formula; space group; case; functional; remark; result
SiHF₂ adsorbate on Rh(100); -; -; rev-vdW-DF2; -; "d(Si_ads–Rh_surf), shortest 2.30 Å; F–Si bond distance in the adsorbate 1.63 Å; Si–H bond distance in the adsorbate 1.49 Å"
amorphous mixed oxide of indium, gallium and zinc in the atomic proportions 1:3:6; -; "O atom (bonded to 1 Ga and 2 Zn; 2.55 Å from the defect) at an O vacancy holding two H (charge +2; as one H on metal and a hydroxyl; the missing O was bonded to 2 Ga and 1 Zn; nearest metals Ga at 1.8 Å, Ga at 1.9 Å, Zn at 2.6 Å, Zn at 3.2 Å and Ga at 3.4 Å)"; LAK on r2SCAN geometries; "such values missed their lab check; a learned potential made the glass"; ¹⁷O QCC (C_Q) 3.93 MHz
rock-salt MgO; -; Ti_Mg-V_O associate, minimum-energy configuration at every charge state; DD-r2SCAN; not checked against measurements; "acceptor level (0/-1) above E_v 7.56 eV; linear pressure coefficient of ε(0/-1) − E_VBM 22 meV/GPa; ∂(E_CBM − ε(0/-1))/∂P 42 meV/GPa"
baddeleyite (ZrO₂); -; Nb_Zr-Y_Zr associate, charge -1, spin 1/2, about C1 symmetry, nucleus: Nb with 7 O at 2.01 to 2.28 Å, part of the defect and with the most spin; HSE06; "transition-metal guests' couplings missed their lab check; the orbital term is left out, and may be large"; anisotropic hyperfine constant b of ⁹³Nb (A∥ = a + 2b) 93.4 MHz
aqueous cleavage of the Si-O bond of Si(OSiH3)2(CH3)-OSiH3 (a cluster model of a low-k organosilicate) by water (helped by F⁻); -; extra explicit waters: 3, etchant: 1 M, mechanism: associative; ωB97M-V/SMD//B3LYP-D4; this method missed its lab check; "Gibbs energy of activation at 25 °C taken as the largest increase from the reactants or any preceding minimum 93.2 kJ/mol; common logarithm of the transition-state theory (TST) rate per bond per second in 1 molar etchant at 25 °C -3.5; decimal logarithm of the second-order Eyring rate coefficient per bond in dm³ mol⁻¹ s⁻¹ at 25 °C and infinite dilution -3.5"
Al(111) (clean surface); -; ordered monolayer of the amine C10H6F17N (R-NH2 → RNH2*, R = 1H,1H,2H,2H-perfluorodecyl), surface density 2.9 molecules per nm², 1 in each cell; rev-vdW-DF2; this kind of calculation missed its lab check; d_SAM (top uncoated-surface atom to top adsorbate atom, excl. H) 11.8 Å
amorphous GeSe2; -; one CO2 molecule, at one cell's lowest site, centred 3.47 Å from the nearest atom of the undisturbed glass, closest contact O to Se 3.31 Å, at rest; r2SCAN+rVV10; a learned potential made the glass; "7th highest harmonic frequency of the guest (host atoms fixed) 70 cm-1; 8th highest harmonic frequency of the guest (host atoms fixed) 60 cm-1; 9th highest harmonic frequency of the guest (host atoms fixed) 30 cm-1"
prereaction complex for the ligand exchange Zr(C₂H₅)F₃(g) + Zn(C₂H₅)₂(g) → Zr(C₂H₅)₂F₂(g) + Zn(C₂H₅)F(g); -; spin singlet; PW6B95-D3(BJ)//ωB97X-D3(BJ); not checked against measurements; ΔH_298 with respect to the isolated reactants -22.8 kJ/mol
first transition state in the aqueous cleavage of the Ge-O bond of Ge(OH)3-OSiH3 (a cluster model of SiGe's oxide) by oxalic acid; -; "3 further explicit waters, etchant at 1 mol/L, associative path; at this point: Ge-O forms"; B3LYP-D4/C-PCM; -; "Ge–O_LG distance (LG: leaving group) 1.777 Å; magnitude of the imaginary frequency ν‡ 70 cm-1; Ge···O distance for the bond being formed 2.487 Å; angle between the incoming and leaving groups at the reaction center 178 deg"
gas-phase insertion MoCp2Cl2 + SiF2 → Mo(SiClF2)Cp2Cl; -; -; ωB97X-D3(BJ); -; "Δ_rS(298 K, 1 bar) -199.0 J/(mol K); ZPE contribution to the enthalpy of reaction 9.1 kJ/mol"
the reaction Si3H8* → SiH3SiH2* + SiH3* on Si-terminated NbSi2(10-12) precovered with 5.2 I per nm²; -; 1.53 nm² cell; harmonic transition-state theory on rev-vdW-DF2; "this method missed its lab check on clean surfaces' barriers; DFT didn't follow the whole path"; log10 of the unblocked reaction probability per gas-surface encounter at 300 °C (no blocking by the layer) -8.4
reaction Ni(CH2CHCH2)2(g) → Ni(s) + 7/2 C(s) + 5/2 CH4(g); -; -; RPBE//rev-vdW-DF2; this method missed its lab check, putting depositions too far uphill; "E_elec(products) − E_elec(reactants) -3.27 eV; reaction free energy at 200 °C with each gas at 1 bar -4.04 eV; reaction free energy at 300 °C with each gas at 1 bar -4.18 eV; reaction free energy at 400 °C with each gas at 1 bar -4.32 eV"
wurtzite AlN; P6₃mc, hexagonal; O_N-Zn_Al associate, charge +1, spin 1/2, about Cs symmetry, nucleus: O with 3 Al at 1.88 to 1.91 Å and 1 Zn at 2.15 Å, part of the defect, 3.34 Å from the atom with the most spin; HSE06; -; "smallest-magnitude principal value of the ¹⁷O hyperfine tensor 1.51 MHz; intermediate-magnitude principal value of the ¹⁷O hyperfine tensor 3.36 MHz; largest-magnitude principal value of the ¹⁷O hyperfine tensor 3.81 MHz; core spin-polarisation contribution to A_iso(¹⁷O) 0.14 MHz"
(101) face of α-cristobalite (SiO₂) bearing 4.9 single silanols (≡Si–OH) per square nanometre; -; "reaction O-SiHMe(OEt)* + H2O → O-SiHMe(OH)* + EtOH (co-reactant's ligand exchange; following O-H* + SiHMe(OEt)2 → O-SiHMe(OEt)* + EtOH; the grafted Si is bonded to one O of the surface), simulation cell of area 1.63 nm²"; rev-vdW-DF2//r2SCAN+rVV10; not checked against measurements; "energy change on reactant adsorption (adsorbed minus separated) -0.73 eV; E(separated products) − E(separated reactants) 0.08 eV; final-state energy with the by-product desorbed, referenced to the isolated reactants (best site found) 0.02 eV; relative energy of the adsorbed product state before desorption (separated reactants = 0) -0.75 eV; desorption energy of the gas-phase product 0.82 eV"
Ga-Zn-O in the amorphous phase (Ga:Zn at. ratio 1:2); -; "O atom (bonded to 2 Ga and 2 Zn; 3.64 Å from the defect) at interstitial H (charge -1; as a hydroxyl; nearest metals Zn at 2.4 Å, Zn at 2.5 Å, Zn at 2.6 Å, Zn at 2.6 Å and Ga at 3.2 Å)"; HSE06 on r2SCAN geometries; "such values missed their lab check; a learned potential made the glass; metals trap two of the electrons, and in HSE06 such forms are almost never as stable as charge +1; includes a lasting rearrangement of the glass"; ¹⁷O QCC (C_Q) 3.28 MHz
wurtzite GaN; P63mc; Be on Ga's site next to F on N's site, charge +1, atom: Be with 3 N at 1.70 to 1.71 Å, part of the defect; r2SCAN; -; net Bader charge on Be in the ground state 1.70 e